{"compound": "Mo(110) (bare) versus β-phase Si3N4(0001) terminated by OH at 6.0 per nm² and NH at 6.0 per nm²", "system": "initial uptake of Mo(C6H6)2 with no inhibitor, precursor at 10 Pa", "method": "transition-state theory on r2SCAN+rVV10 (no better than guessing on published processes)", "remark": "this method missed its lab check on sticking probabilities; first steps on ideal surfaces, not a film's selectivity; the slab has a lower form; this approach missed its lab check on selectivity; uptake on Mo(110) may be too high; uptake on hydroxylated Si3N4 may be too low", "log10 of the uptake rate ratio, Mo(110) versus hydroxyl-terminated Si3N4, 150 °C": 16.1}